crystal & symmetry & case & method & mean electron effective mass [m_e] \\
\hline
Ac$_{2}$SiBr$_{2}$ & P$\bar{3}$m1 & - & rVV10 & 0.30 \\
Ga$_{6}$Te$_{5}$Se & Cm & - & r2SCAN+D4 & 0.27 \\
YBr$_{3}$ & R$\bar{3}$ & 2D sheet, 1L & HSE06+D3(BJ) & 1.18 \\
Ca$_{2}$Rb$_{3}$CsH$_{8}$ & Amm2 & - & r²SCAN & 0.79 \\
Mg4Cd3Hg3S2Se8 & Pm & - & PBEsol & 0.06 \\
CsK2CdF5 & Immm & - & LDA & 0.49 \\
VScYAsO$_{8}$ & I$\bar{4}$m2 & - & PBEsol & 2.27 \\
K$_{4}$CsH$_{5}$ & C2/m & - & r2SCAN+SOC & 0.60 \\